| Compound | System | Functional | Remark | Result |
|---|---|---|---|---|
| gaseous Ge(vinyl)4 | name: tetravinylgermane | ωB97X-D3(BJ) | - | Ge–C distance (center to ligand) 1.941 Å; smallest angle between two Ge–C bonds at the same Ge atom 109 degrees; widest angle at germanium between two Ge–C bonds 110 degrees |
| Al(Me-amd)(CH3)2 adsorbed on Co(0001) | Me-amd: N,N'-dimethylacetamidinate | rev-vdW-DF2 | - | shortest Al–Co bond length between adsorbate and surface 2.56 Å; shortest N–Co bond length between adsorbate and surface 1.99 Å; intramolecular Al–C bond length of the adsorbed species 2.00 Å; intramolecular Al–N bond length of the adsorbed species 2.05 Å; longest C-N bond length in the adsorbate 1.48 Å; C–C bond length in the adsorbate 1.50 Å |
| tetragonal HfO2 (P42/nmc) whose cation sites are 12.5% La and 6.25% Ge and whose O sites are 3.12% vacant for charge compensation | 0 GPa, Hf26La4Ge2O62 quasirandom supercell, single configuration | PBEsol | the same calculation in r2SCAN+rVV10 missed its lab check; the polar phase is strongly distorted; the tetragonal cell is distorted, and is tetragonal only on average | total energy relative to the ferroelectric orthorhombic phase (Pca21) -44.3 meV per formula unit |
| unsupported (112) nanosheet comprising 5 cationic layers of t-Hf0.5Zr0.5O2 (P42/nmc) | orientation given in the axes of a 3.6 × 3.6 × 5.2 Å cell, Hf planes alternating with Zr planes, both faces clean | r2SCAN+rVV10 | not checked against measurements | E_rel of the parent crystal (reference: bulk monoclinic P21/c) 94.9 meV per cation |
| Mg-doped polar orthorhombic Hf0.5Zr0.5O2 (Pca2₁) with Mg on 3.12% of cation sites and charge-compensating vacancies on 1.56% of O sites | (111) film, in-plane biaxial strain +3%, a single quasi-random Zr16Hf15MgO63 configuration, best (lowest) unconstrained path found for reversing P in 32 f.u. | r2SCAN | not checked against measurements | polarization switching barrier 26.0 meV per formula unit |
| gas-phase ion-pair formation e⁻ + SnMe3(NHMe) → SnMe2(NHMe)⁺ + CH3⁻ + e⁻ | - | B2GP-PLYP-D3(BJ)//ωB97X-D3(BJ) | not checked against measurements | thermochemical onset at 0 K 8.83 eV |
| an isolated pair of neutral Cu and Se atoms | lowest electronic state found, spin-unrestricted | scalar-relativistic r2SCAN | - | spin-squared expectation value ⟨S²⟩ at 0.6 Å 0.75; spin-squared expectation value ⟨S²⟩ at 0.7 Å 0.76; spin-squared expectation value ⟨S²⟩ at 0.8 Å 0.76; spin-squared expectation value ⟨S²⟩ at 0.9 Å 0.76; spin-squared expectation value ⟨S²⟩ at 1 Å 0.76; spin-squared expectation value ⟨S²⟩ at 1.1 Å 0.76 |
| a Ge dangling bond (backed by two Si and one Ge) near the interface of SiO2 on relaxed Si0.5Ge0.5(001) | 0.9 Å into the Si0.5Ge0.5 from interface 1, total charge +1, reaction: Ge-H + H on an anion → bare Ge + H2 | HSE06 + transition-state theory with a kT/h prefactor | one path at one site in one model; this method missed its lab check | common logarithm of the zero-point-corrected back-reaction rate in s⁻¹ at 125 °C 6.4; common logarithm of the zero-point-corrected back-reaction rate in s⁻¹ at 400 °C 9.3 |
| gaseous WOCl2 | name: dichlorooxotungsten | ωB97X-D3(BJ) | a ground state's spin is unsure | q_Hirshfeld(W) 0.61 e; q_Hirshfeld(O) -0.29 e; Hirshfeld charge per Cl atom -0.16 e; net Hirshfeld spin population at the W site 1.85; net Hirshfeld spin population at the O site -0.04; integrated spin density on each Cl atom (Hirshfeld partitioning) 0.10 |
| gas-phase reaction BiF3 + H2O → BiF2(OH) + HF | - | ωB97M(2)//PBE0-D3(BJ) | not checked against measurements | enthalpy of reaction at 298 K 26.0 kJ/mol |
| amorphous form of InGaZnO4 | In atom (neighbours O at 2.05, 2.09, 2.13, 2.13 and 2.22 Å; nearest metal Zn at 2.95 Å; 2.86 Å from the defect) at interstitial H (charge 0; as H on metal; nearest metals Zn at 1.7 Å, In at 1.9 Å, Ga at 2.8 Å, Zn at 2.8 Å and In at 2.9 Å) | r2SCAN | a learned potential made the glass; the structure isn't a minimum in HSE06; this method's Ga and In couplings were 30 to 70% too small in two measured radicals; the isotropic part lacks core polarization; this form is never the stable one in HSE06 | ¹¹⁵In isotropic hyperfine coupling constant -27.4 MHz; ¹¹⁵In A-tensor principal value (smallest by absolute value) -27.0 MHz; ¹¹⁵In HFCC (intermediate-magnitude principal component) -27.5 MHz; principal hyperfine parameter Aii of ¹¹⁵In (largest in magnitude) -27.8 MHz |
| acid dissociation [Ru(NH2OH)(H2O)5]²⁺ ⇌ [Ru(NH2OH)(OH)(H2O)4]⁺ + H⁺ in water | ligand, in any protonation state: hydroxylamine | DLPNO-CCSD(T)/CBS//B3LYP-D4 plus ωB97M-V/SMD solvation with no outer waters and a literature proton hydration energy | the same calculation in ωB97M-V/SMD missed its lab check; the method's mean absolute error on like measurements is 4.4 log units | acidity constant pK_a at 25 °C 8.1 |